1. O vacancy at the 180° domain wall on (110) in polar orthorhombic (Pca2₁) HfO2, with the tetragonal pattern reversed and the polar layers in register, charge 0, defect at (0.25, 0.75, 0.25) of the non-polar parent's cell, 3-fold O site, one defect per 73 Å² of wall, wall moving with oxygen crossing the cation plane: HSE06 on r2SCAN+rVV10 geometries (remark: not checked against measurements; depends on the cell's width) barrier for the wall to step through the defect (easier direction) 0.285 eV, barrier for the wall to step through the defect (harder direction) 0.555 eV, highest overall climb for the wall to pass the defect (easier direction) 0.633 eV, highest overall climb for the wall to pass the defect (harder direction) 0.646 eV, barrier for the same area of wall without the defect 0.308 eV
2. Y_Hf–V_O complex at the 180° (010) domain wall in orthorhombic Pca2_1 HfO2, with the tetragonal pattern reversed and the polar layers in register, which is locally Pbca, charge +1, defect at (0, 0, 0) and (0.25, -0.25, -0.25) of the non-polar parent's cell, 3-fold O site, one defect per 53 Å² of wall, wall moving with oxygen crossing the cation plane: LDA on r2SCAN+rVV10 geometries (remark: not checked against measurements; the defect partly reverses its neighbours; the defect changes its form as the wall passes; a layer can be half reversed, so the wall's places are only nominal; a lower path may be missing; uncorrected for its images' field, which can attract the wall) barrier for the wall to step through the defect (easier direction) 0.982 eV, barrier for the wall to step through the defect (harder direction) 1.284 eV, highest overall climb for the wall to pass the defect (easier direction) 1.319 eV, highest overall climb for the wall to pass the defect (harder direction) 1.435 eV
3. N in place of O at the 180° domain wall on (010) in polar orthorhombic (Pca21) HfO2, with the tetragonal pattern reversed and the polar layers in register, which is locally Pbca, charge -1, defect at (0.25, 0.25, 0.25) of the non-polar parent's cell, 4-fold O site, one defect per 53 Å² of wall, wall moving with oxygen staying in its cation tetrahedron: LDA on r2SCAN+rVV10 geometries (remark: not checked against measurements; uncorrected for its images' field, which can attract the wall) barrier for the wall to step through the defect (easier direction) 2.161 eV, barrier for the wall to step through the defect (harder direction) 2.175 eV, highest overall climb for the wall to pass the defect (easier direction) 2.170 eV, highest overall climb for the wall to pass the defect (harder direction) 2.175 eV
4. La in place of Hf paired with a vacancy of O at the 180° domain wall on (010) in polar orthorhombic (Pca21) Hf0.5Zr0.5O2, with the tetragonal pattern kept and the polar layers in register, cations ordered in planes that alternate along c, charge +1, defect at (0, 0, 0) and (0.25, -0.25, 0.25) of the non-polar parent's cell, 3-fold O site, one defect per 53 Å² of wall, wall moving with oxygen staying in its cation tetrahedron: PBEsol on r2SCAN+rVV10 geometries (remark: not checked against measurements; the defect changes its form as the wall passes; a layer can be half reversed, so the wall's places are only nominal; the defect's form is only metastable; the wall slides freely from some places; uncorrected for its images' field, which can attract the wall) barrier for the wall to step through the defect (easier direction) 0.025 eV, barrier for the wall to step through the defect (harder direction) 1.312 eV
5. Zr in place of Hf at the 180° domain wall on (100) in polar orthorhombic (Pca21) HfO2, with the tetragonal pattern kept and the polar layers in register, charge 0, defect at (0.5, 0, 0.5) of the non-polar parent's cell, one defect per 51 Å² of wall, wall moving with oxygen staying in its cation tetrahedron: PBEsol on r2SCAN+rVV10 geometries (remark: not checked against measurements; the fixed cell favours places midway through a step; depends on the cell's width) barrier for the wall to step through the defect (easier direction) 0.302 eV, barrier for the wall to step through the defect (harder direction) 0.302 eV, highest overall climb for the wall to pass the defect (easier direction) 0.324 eV, highest overall climb for the wall to pass the defect (harder direction) 0.324 eV
6. substitutional La_Hf defect at the (100) 180° domain wall of Pca2_1 HfO2, with the tetragonal pattern reversed and the polar layers in register, charge -1, defect at (0, 0, 0) of the non-polar parent's cell, one defect per 51 Å² of wall, wall moving with oxygen crossing the cation plane: r2SCAN+rVV10 (remark: not checked against measurements; uncorrected for its images' field, which can attract the wall) barrier for the wall to step through the defect (easier direction) 0.032 eV, barrier for the wall to step through the defect (harder direction) 0.319 eV, highest overall climb for the wall to pass the defect (easier direction) 0.543 eV, highest overall climb for the wall to pass the defect (harder direction) 0.599 eV
7. a vacancy of O at the 180° domain wall on (100) in polar orthorhombic (Pca21) Hf0.5Zr0.5O2, with the tetragonal pattern kept and the polar layers in register, cations ordered in planes that alternate along c, charge 0, defect at (0.25, 0.25, 0.25) of the non-polar parent's cell, 4-fold O site, one defect per 51 Å² of wall, wall moving with oxygen staying in its cation tetrahedron: HSE06 on r2SCAN+rVV10 geometries (remark: not checked against measurements; the fixed cell favours places midway through a step; depends on the cell's width) barrier for the wall to step through the defect (easier direction) 0.259 eV, barrier for the wall to step through the defect (harder direction) 0.290 eV, highest overall climb for the wall to pass the defect (easier direction) 0.348 eV, highest overall climb for the wall to pass the defect (harder direction) 0.389 eV
8. Hf dopant on the Ti sublattice at the (100)-plane 180° domain wall in tetragonal BaTiO3, with a and b clamped to SrTiO3, charge 0, defect at (0.5, 0.5, 0.5) of the non-polar parent's cell, one defect per 65 Å² of wall, wall moving held flat: r2SCAN on r2SCAN+rVV10 geometries (remark: not checked against measurements) barrier for the wall to step through the defect (easier direction) 0.173 eV, barrier for the wall to step through the defect (harder direction) 0.173 eV, highest overall climb for the wall to pass the defect (easier direction) 0.338 eV, highest overall climb for the wall to pass the defect (harder direction) 0.338 eV, barrier for the same area of wall without the defect 0.312 eV
9. substitutional Nb_Hf defect at the (010) 180° domain wall of Pca2_1 HfO2, with the tetragonal pattern kept and the polar layers in register, charge +1, defect at (0, 0, 0) of the non-polar parent's cell, one defect per 53 Å² of wall, wall moving with oxygen staying in its cation tetrahedron: LDA on r2SCAN+rVV10 geometries (remark: not checked against measurements; uncorrected for its images' field, which can attract the wall) barrier for the wall to step through the defect (easier direction) 0.325 eV, barrier for the wall to step through the defect (harder direction) 0.339 eV, highest overall climb for the wall to pass the defect (easier direction) 0.384 eV, highest overall climb for the wall to pass the defect (harder direction) 0.386 eV
10. Ga vacancy complexed with substitutional O on the N site at the 180° (10-10) domain wall in wurtzite GaN, the zigzag inversion boundary IDB*, charge -2, defect at (0.333, 0.667, 0) and (0.333, 0.667, -0.5) of the non-polar parent's cell, one defect per 99 Å² of wall, wall moving held flat: r2SCAN+rVV10 (remark: not checked against measurements; the defect partly reverses its neighbours; uncorrected for its images' field, which can attract the wall) barrier for the wall to step through the defect (easier direction) 2.138 eV, barrier for the wall to step through the defect (harder direction) 2.702 eV, highest overall climb for the wall to pass the defect (easier direction) 3.712 eV, highest overall climb for the wall to pass the defect (harder direction) 4.763 eV
11. substitutional N_O defect at the (110) 180° domain wall of Pca2_1 Hf0.5Zr0.5O2, with the tetragonal pattern reversed and the polar layers in register, cations ordered in planes that alternate along c, charge -1, defect at (0.25, 0.25, 0.25) of the non-polar parent's cell, 4-fold O site, one defect per 74 Å² of wall, wall moving with oxygen crossing the cation plane: r2SCAN on r2SCAN+rVV10 geometries (remark: not checked against measurements; depends on the cell's width; uncorrected for its images' field, which can attract the wall) barrier for the wall to step through the defect (easier direction) 0.130 eV, barrier for the wall to step through the defect (harder direction) 0.335 eV, highest overall climb for the wall to pass the defect (easier direction) 0.420 eV, highest overall climb for the wall to pass the defect (harder direction) 0.441 eV
12. O in place of N at the 180° domain wall on (10-10) in wurtzite AlN, the zigzag inversion boundary IDB*, at +4% biaxial strain across the polar axis, charge +1, one defect per 94 Å² of wall, wall moving held flat: HSE06 on r2SCAN+rVV10 geometries (remark: not checked against measurements; uncorrected for its images' field, which can attract the wall) barrier for the wall to step through the defect (easier direction) 1.842 eV, barrier for the wall to step through the defect (harder direction) 1.991 eV, highest overall climb for the wall to pass the defect (easier direction) 2.079 eV, highest overall climb for the wall to pass the defect (harder direction) 2.082 eV